Calculated properties

When the reaction O-H* + AlCl3 → O-AlCl2* + HCl on a-SiO2 with a surface OH coverage of 4.1 per nm² (cell footprint 1.45 nm²) is calculated with optB88-vdW//r²SCAN+rVV10 (remark: r2SCAN+rVV10 missed its lab check on barriers; one patch of a glass that a learned potential made; the slab has a lower form), the transition-state energy (relative to the separated reactants) is -1.09 eV.